Calculations on Pt5 Zn3 (No. 65) with OFR2 yield a density of states N(E) averaged over approximately EF ± 0.4 eV of 0.509 states/eV per atom.